## Hg₅CdSe₆ [P31m]
PET-OMAD-S+D3(BJ) (machine-learned potential) results
shear modulus (Hill average): 10.75 GPa
Young's modulus (Hill average): 30.30 GPa
energy of mixing from CdSe and HgSe in the P63mc structure: 2.479 meV/atom
Poisson's ratio (Hill average): 0.409
longitudinal speed of sound in a polycrystal: 2.968 km/s
transverse speed of sound in a polycrystal: 1.165 km/s